Simulation summary

LaRhGe (C2/m), (010) surface, 8.8 Å film
functional: TM
D(E) averaged from about 0.2 eV below to about 0.2 eV above E_F: 0.791 states/eV per atom

La₃Cu₄P₄O₂ (I4/mmm, #139), (101)-oriented surface, 7.9 Å thick film
functional: r2SCAN
D(E) averaged from about 0.2 eV below to about 0.2 eV above E_F: 0.242 states/eV per atom

Ti₂W₂C₃ (C2/m, #12), (001)-oriented surface, 5.1 Å thick film
functional: HISS
D(E) averaged from about 0.2 eV below to about 0.2 eV above E_F: 0.350 states/eV per atom

MgSc₂Pd₃ (P4/mmm, #123), (101)-oriented surface, 9.3 Å thick film
functional: r2SCAN
D(E) averaged from about 0.2 eV below to about 0.2 eV above E_F: 0.521 states/eV per atom

V2WRh (P4/mmm)
functional: HISS+SOC
D(E) averaged from about 0.2 eV below to about 0.2 eV above E_F: 0.775 states/eV per atom

HfVGa, (100)-oriented film, ≈9-Å-thick layer with the outermost Ga substituted by In, indices in the ordered crystal's lattice basis
functional: optB86b-vdW
D(E) averaged from about 0.2 eV below to about 0.2 eV above E_F: 1.054 states/eV per atom

Sn₃Te (P4/mmm, #123), (110)-oriented surface, 9.2 Å thick film
functional: HSE06
remark: doubtful
D(E) averaged from about 0.2 eV below to about 0.2 eV above E_F: 0.420 states/eV per atom

Nb₄Mo, (110)-oriented film, ~10 Å slab cut parallel to {310} of the cubic parent structure, with Ni occupying the outermost Nb sites
functional: r2SCAN
D(E) averaged from about 0.2 eV below to about 0.2 eV above E_F: 0.916 states/eV per atom

Pd₂Al (I4/mmm, #139), (110)-oriented surface, 14.5 Å thick film
functional: HISS
D(E) averaged from about 0.2 eV below to about 0.2 eV above E_F: 0.261 states/eV per atom

Mn₄CoAl₅ (P4/mmm, #123), (110)-oriented surface, 7.8 Å thick film
functional: PBEsol
D(E) averaged from about 0.2 eV below to about 0.2 eV above E_F: 0.715 states/eV per atom
highest spin magnetic moment among all atomic sites: 2.863 μB

Ag₇In₃ (C2/m, #12), (100)-oriented surface, 14.6 Å thick film
functional: r2SCAN+D3(BJ)-ATM
remark: doubtful
D(E) averaged from about 0.2 eV below to about 0.2 eV above E_F: 0.337 states/eV per atom

Ag₅Al₂ (R3̄m, #166), (101̄1)-oriented surface, 5.0 Å thick film
functional: vdW-DF-C09
remark: doubtful: the cells may differ in a second way, such as a distortion that only some of them made, so their differences needn't come from the stated change
D(E) averaged from about 0.2 eV below to about 0.2 eV above E_F: 0.326 states/eV per atom

AgBi₂F₈ (C2/m, #12), (110)-oriented surface, 3.5 Å thick film
functional: HSE06
D(E) averaged from about 0.2 eV below to about 0.2 eV above E_F: 0.347 states/eV per atom

Co3Pt5 (P4/mmm), (110) surface, 9.5 Å film
functional: PBEsol
D(E) averaged from about 0.2 eV below to about 0.2 eV above E_F: 1.187 states/eV per atom
spin polarisation of the electronic states near the Fermi level: -55.23 %
highest spin magnetic moment among all atomic sites: 2.054 μB

BaRhZn₂ (R3m, #160), (112̄0)-oriented surface, 6.5 Å thick film
functional: SG4
D(E) averaged from about 0.2 eV below to about 0.2 eV above E_F: 0.461 states/eV per atom

HfTiMnRh, (110)-oriented film, ≈9 Å thick, Mn → Cu substitution at the outermost Mn sites
functional: HSE06
D(E) averaged from about 0.2 eV below to about 0.2 eV above E_F: 0.480 states/eV per atom

MoZn₃ (Pm3̄m, #221), (111)-oriented surface, 11.0 Å thick film
functional: MS1
D(E) averaged from about 0.2 eV below to about 0.2 eV above E_F: 0.530 states/eV per atom

La₃Ni₃Ge₂ (Cmcm, #63), (001)-oriented surface, 7.9 Å thick film
functional: BEEF-vdW
D(E) averaged from about 0.2 eV below to about 0.2 eV above E_F: 0.974 states/eV per atom

W₄Mo₂C₃ (Cm, #8), (010)-oriented surface, 18.0 Å thick film
functional: r2SCAN
D(E) averaged from about 0.2 eV below to about 0.2 eV above E_F: 0.604 states/eV per atom

SrAuCuGe2 (I-4m2), (100) surface, 10.9 Å film
functional: HSE06
remark: doubtful
D(E) averaged from about 0.2 eV below to about 0.2 eV above E_F: 0.392 states/eV per atom

Na6CdGe2 (C2/m), (010) surface, 7.8 Å film
functional: r2SCAN+SOC
D(E) averaged from about 0.2 eV below to about 0.2 eV above E_F: 0.361 states/eV per atom

Pd₂P (Fm3̄m, #225), (111)-oriented surface, 16.3 Å thick film
functional: r2SCAN
D(E) averaged from about 0.2 eV below to about 0.2 eV above E_F: 0.576 states/eV per atom

Ti₂Si (I4/mcm, #140), (100)-oriented surface, 12.2 Å thick film
functional: PBEsol
D(E) averaged from about 0.2 eV below to about 0.2 eV above E_F: 0.803 states/eV per atom

Ta₂VRu₅ (Pbam, #55), (100)-oriented surface, 5.3 Å thick film
functional: r2SCAN+SOC
D(E) averaged from about 0.2 eV below to about 0.2 eV above E_F: 0.804 states/eV per atom